First-principles data

## orthorhombic MnGaIn (space group Amm2)
MACE-MPA-0 (machine-learned potential) results
B0: 66 GPa

## MgIn2Se4 (space group Fd-3m), Sb substituting for Se, 3.12% Sb
HSE06 results
remark: doubtful: this method may have relaxed the cell to another structure than the given one
calculated widest gap in the density of states around EF: 0.593 eV
calculated HOMO-LUMO gap: 0.593 eV

## trigonal niobium monosulfide (space group P3m1), In_Nb center, 1/18 substitution
r2SCAN results
a-axis lattice constant: 3.311 Å
unit cell dimension c: 3.356 Å
mean distance between the dopant and its 6 nearest neighbours: 2.637 Å
relative variation of the volume per atom: 1.959 %

## orthorhombic ScPdP (space group Pnma)
TASK results
calculated band gap Eg: 0.0 eV

## Rb2NiSb2 (space group Cmcm)
HSE06 results
calculated band gap Eg: 1.2 eV

## tetragonal CsNiC₂N₂Cl (space group I4/mmm), Au_Ni center (next to 4 C), 1/4 substitution
DD-r2SCANH results
remark: doubtful
calculated widest gap in the density of states around EF: 2.192 eV
calculated HOMO-LUMO gap: 2.192 eV
cell spin magnetic moment: 5 Bohr magnetons

## Co₃Si, thin film exposing the (100) face, approximately 8 Å thick
PBEsol results
calculated band gap Eg: 0.0 eV

## monoclinic barium orthotitanate, In_Ti center, 1/4 substitution
LDA+U results
cell spin magnetic moment: 1 Bohr magnetons
max. atomic spin moment ms: 0.537 Bohr magnetons

## orthorhombic Ti₃SnO (space group Cmcm)
PET-OMat-S (machine-learned potential) results
volume: 15 Å3/atom

## monoclinic Ge₂TeS₂ (space group Cc), Sn_Ge center (4-fold site), 1/12 substitution
HSE06 results
calculated widest gap in the density of states around EF: 2.066 eV
calculated HOMO-LUMO gap: 2.066 eV

## CsCl-type VRu, Mo_Ru center, 1/16 substitution
optB88-vdW results
DOS within ~0.4 eV of EF: 1.423 states/eV per atom

## monoclinic GaAl₆NP₆ (space group Cm), C_P center (site 5 of 6), 1/18 substitution
LDA results
calculated widest gap in the density of states around EF: 0.887 eV
calculated HOMO-LUMO gap: 0.000 eV

## tetragonal ordered In₀.₂Al₀.₈P (space group I-4m2), neutral Al_In center, vs. pure elements, 50 atoms/cell
r2SCAN results
E_f: -0.8 eV

## monoclinic ordered Sn₀.₂₅Si₀.₂₅Ge₀.₅ (space group Pm), neutral V_Ge center (next to 2 Si and 2 Sn), vs. pure elements, 32 atoms/cell
PBEsol results
E_f: 1.6 eV

## tetragonal Hf₂ZrAuN (space group P4/mmm)
PBEsol results
DOS within ~0.4 eV of EF: 0.598 states/eV per atom
VRH shear modulus G: 88.38 GPa
modulus of elasticity (Hill average): 228.4 GPa
energy of mixing ΔE_mix (reference states: Hf₃AuN and Zr₃AuN, both in space group Pm-3m): -0.729 meV per atom
VRH Poisson's ratio: 0.292
longitudinal sound velocity vl (polycrystalline): 4.803 km/s

## La6BiSe5 (space group C2/m), (010) surface, 13.0 Å film
PBEsol results
DOS within ~0.2 eV of EF: 0.503 states/eV per atom